Calculated properties

(11-20)-oriented hexagonal LiKS surface (#194), film thickness 8.3 Å by r²SCAN+D3(BJ)-ATM → surface energy γ 0.63 J m-2
(001)-oriented cubic InTa4Se4S4 surface (#216), film thickness 5.2 Å by HSE06 (remark: doubtful: it includes the strain energy of another functional's geometry) → surface energy γ 0.39 J m-2
(110)-oriented tetragonal Sc3Se surface (#82), film thickness 7.8 Å by LDA (VWN) (remark: doubtful: it includes the strain energy of another functional's geometry) → surface energy γ 1.24 J m-2
(100)-oriented tetragonal Sn2GaZr5 surface (#140), film thickness 11.1 Å by r²SCAN+SOC (remark: doubtful: it includes the strain energy of another functional's geometry) → surface energy γ 1.66 J m-2
(100)-oriented tetragonal Cs2TeCl4Br2 surface (#139), film thickness 11.3 Å by rev-vdW-DF2 → surface energy γ 0.19 J m-2
(010)-oriented orthorhombic PdRbCsSe2 surface (#44), film thickness 15.2 Å by r²SCAN+SOC (remark: doubtful: it includes the strain energy of another functional's geometry) → surface energy γ 0.42 J m-2
(11-20)-oriented rhombohedral Al3CuTi4 surface (#160), film thickness 5.7 Å by r2SCAN (remark: doubtful: the cells may differ in a second way, such as a distortion that only some of them made, so their differences needn't come from the stated change) → surface energy γ 1.53 J m-2
CaZrO3 (Cmcm), (010) surface, 20.7 Å film by LDA (remark: doubtful: it includes the strain energy of another functional's geometry) → surface energy γ 1.62 J m-2
ScHfIr2 (P4/mmm), (110) surface, 8.8 Å film by PET-MAD-S 1.6 (machine-learned potential) → surface energy γ 2.00 J m-2
TiCu2 (Cmcm), (010) surface, 9.0 Å film by HSE06 (remark: doubtful: it includes the strain energy of another functional's geometry) → surface energy γ 1.85 J m-2
(11-20)-oriented hexagonal Ga4MgSr surface (#187), film thickness 4.4 Å by r2SCAN → surface energy γ 0.75 J m-2
(110)-oriented tetragonal ordered Mg0.75Zn0.25Au surface (#123), film thickness 11.5 Å by PET-OMAD-S (machine-learned potential) → surface energy γ 0.87 J m-2
(110)-oriented orthorhombic MnCuBaSe3 surface (#63), film thickness 7.6 Å by optB88-vdW (remark: doubtful: it includes the strain energy of another functional's geometry) → surface energy γ 0.57 J m-2
Cu2HgSiSe2Te2 (Fmm2), (110) surface, 8.9 Å film by r2SCAN → surface energy γ 0.47 J m-2
(100)-oriented tetragonal In2ZnPd2 surface (#127), film thickness 10.3 Å by rev-vdW-DF2 (remark: doubtful: it includes the strain energy of another functional's geometry) → surface energy γ 1.37 J m-2
(10-10)-oriented hexagonal CuMgAs surface (#186), film thickness 17.7 Å by PBEsol → surface energy γ 1.19 J m-2
(100)-oriented monoclinic Zn6Ag3Au2 surface (#12), film thickness 6.2 Å by HSE06 (remark: doubtful: it includes the strain energy of another functional's geometry) → surface energy γ 0.71 J m-2
(100)-oriented orthorhombic Ni2MgCa2 surface (#71), film thickness 10.3 Å by WC → surface energy γ 1.22 J m-2
(11-20)-oriented rhombohedral ordered CdS0.4Se0.6 surface (#160), film thickness 4.2 Å by vdW-DF3-opt2 (remark: doubtful: it includes the strain energy of another functional's geometry) → surface energy γ 0.38 J m-2
(100)-oriented tetragonal BPSe4 surface (#82), film thickness 5.6 Å by HSE06 → surface energy γ 0.26 J m-2
(10-10)-oriented hexagonal Au2PdLa3Mg3 surface (#189), film thickness 20.1 Å by PBEsol → surface energy γ 1.10 J m-2
(10-10)-oriented hexagonal SnZrHf surface (#189), film thickness 6.7 Å by HSE06 (remark: doubtful: it includes the strain energy of another functional's geometry) → surface energy γ 2.00 J m-2
(10-10)-oriented rhombohedral AuPdPt2Mg4 surface (#166), film thickness 6.5 Å by r2SCAN → surface energy γ 1.34 J m-2
MoRu3Si2 (P4/mmm), (110) surface, 8.1 Å film by HSE06 (remark: doubtful: it includes the strain energy of another functional's geometry) → surface energy γ 2.46 J m-2